α-gallium(III) nitride, B substitutional on Ga, charge +1, spin 1/2, about C3v symmetry, nucleus: Ga with 4 N at 1.95 Å, 2.96 Å from the atom with the most spin by HSE => quadrupole coupling eQVzz/h of ⁶⁹Ga 0.26 MHz, net spin on the atom (in its Voronoi cell) -0.003 electrons, net p spin on the atom (in its PAW sphere) -0.002 electrons, net d spin on the atom (in its PAW sphere) -0.001 electrons